Calculated properties

[PBE] GeLuNbO8Si (I-4m2, No. 119): elastic constant C33 = 403.5 GPa, elastic constant C44 = 85.91 GPa, highest zone-centre vibration of the computed cell = 994.6 cm⁻¹, energy of mixing from LuSi2NbO8 and LuGe2NbO8 in the I-4m2 structure = -2.198 meV/atom, Poisson's ratio (Hill average) = 0.301, longitudinal speed of sound in a polycrystal = 7.197 km/s
[AM05] CuZnAl4 (I422): elastic constant C33 = 201.5 GPa, elastic constant C44 = 46.70 GPa
[PBE] CoFe2Ni (P4/mmm, No. 123): elastic constant C33 = 194.1 GPa, elastic constant C44 = 103.2 GPa
[PBE] NRuTa (P4/nmm, No. 129): elastic constant C33 = 414.1 GPa, elastic constant C44 = 131.0 GPa
[LDA] AlBiLaO6Sc (R3, No. 146): elastic constant C33 = 224.9 GPa, elastic constant C44 = 91.77 GPa, highest zone-centre vibration of the computed cell = 735.8 cm⁻¹, energy of mixing from ScBi2AlO6 and ScLa2AlO6 in the R3 structure = 9.063 meV/atom, Poisson's ratio (Hill average) = 0.274, longitudinal speed of sound in a polycrystal = 6.114 km/s
[rVV10] O4Pt4S3Se (P3m1, No. 156): elastic constant C33 = 70.76 GPa, elastic constant C44 = 31.40 GPa, highest zone-centre vibration of the computed cell = 416.8 cm⁻¹, energy of mixing from PtOSe and PtOS in the P3m1 structure = 0.308 meV/atom
[PBE] HfO8SiTiZr (I-4m2, No. 119): elastic constant C33 = 406.4 GPa, elastic constant C44 = 54.87 GPa, highest zone-centre vibration of the computed cell = 927.8 cm⁻¹, energy of mixing from Zr2TiSiO8 and Hf2TiSiO8 in the I-4m2 structure = -1.976 meV/atom, Poisson's ratio (Hill average) = 0.336, longitudinal speed of sound in a polycrystal = 7.333 km/s
[PBEsol] ordered In0.2Ga0.8As (I-4, No. 82): elastic constant C33 = 103.1 GPa, elastic constant C44 = 48.87 GPa, Poisson's ratio (Hill average) = 0.263, Vickers hardness (empirical estimate) = 5.752 GPa, longitudinal speed of sound in a polycrystal = 4.715 km/s, transverse speed of sound in a polycrystal = 2.674 km/s
[PBEsol] C2CrMo3N2 (P-6m2, No. 187): elastic constant C33 = 866.0 GPa, elastic constant C44 = 255.7 GPa, Poisson's ratio (Hill average) = 0.224, longitudinal speed of sound in a polycrystal = 9.102 km/s, transverse speed of sound in a polycrystal = 5.428 km/s, elastic Debye temperature = 843.7 K
[PBEsol] GaIn2O6Sc (R3, No. 146): elastic constant C33 = 241.1 GPa, elastic constant C44 = 67.42 GPa, highest zone-centre vibration of the computed cell = 616.2 cm⁻¹, energy of mixing from GaIn3O6 and GaSc3O6 in the R3 structure = 8.627 meV/atom, Poisson's ratio (Hill average) = 0.325, longitudinal speed of sound in a polycrystal = 6.622 km/s
[LDA] O6Pb2TiV (P4/mmm, No. 123): elastic constant C33 = 345.6 GPa, elastic constant C44 = 103.2 GPa
[PBE] Hf7ZrC8 (P4/mmm): elastic constant C33 = 508.5 GPa, elastic constant C44 = 171.0 GPa, Poisson's ratio (Hill average) = 0.195